{"compound": "intermetallic TiFe₂CoNi", "space_group": "P4mm", "system": "cell parameters taken from MnFe₂CoNi", "method": "HISS", "net magnetic moment μ [μB per atom]": 1.8}
{"compound": "lead titanium tin oxide (PbTi₂SnO₆)", "space_group": "Amm2", "system": "-0.5% uniaxial strain parallel to [100]", "method": "HSE", "calculated energy gap [eV]": 2.6}
{"compound": "Cs2Ag2ZrSe4", "space_group": "C222", "system": "C222 order with 50% unlike pairs", "method": "r²SCAN", "unit-cell edge length a [Å]": 6.026, "b lattice parameter [Å]": 14.93, "length of lattice vector c [Å]": 6.273, "crystal density [g/cc]": 5.229, "average nearest-neighbor distance [Å]": 2.847}
{"compound": "magnesium platinum silicide (MgPtSi)", "space_group": "Pnma", "method": "MS2", "remark": "doubtful: it includes the strain energy of another functional's geometry", "ΔH_f [eV per atom]": -0.6}
{"compound": "PSO", "space_group": "I4/mmm", "method": "r²SCAN", "average volume per atom [Å³ per atom]": 14}
{"compound": "ordered Cs₀.₇₅K₀.₂₅O₂", "space_group": "C2", "system": "cell parameters taken from Cs₃RbO₈", "method": "GGA-PBEsol", "calculated energy gap [eV]": 0.0}
{"compound": "MnAu3Mg", "space_group": "P21/m", "method": "HSE", "calculated energy gap [eV]": 0.0}
{"compound": "Mg₂GeTe₄", "space_group": "I-42m", "method": "GGA-PBEsol", "remark": "without LO-TO splitting", "highest Γ-point phonon frequency [cm-1]": 247}
{"compound": "Zn3PrBi2", "space_group": "P-3m1", "method": "PBEsol+SOC", "N(E) within ~0.2 eV of E_F [states/eV per atom]": 1.448, "max. atomic spin moment m_s [Bohr magnetons]": 2.056, "maximum absolute site-resolved orbital moment m_orb [Bohr magnetons]": 2.126}
{"compound": "In₂Ga₂P₃As", "space_group": "Cc", "method": "HSE", "calculated energy gap [eV]": 1.4}
{"compound": "ZnAuAgSiS₄", "space_group": "I-4", "system": "-1% (001) biaxial strain", "method": "HSE", "calculated energy gap [eV]": 2.0}
{"compound": "I", "space_group": "I4/mmm", "method": "r²SCAN+D3(BJ)", "remark": "doubtful", "mean carrier speed at the Fermi energy [10⁵ m/s]": 12.82}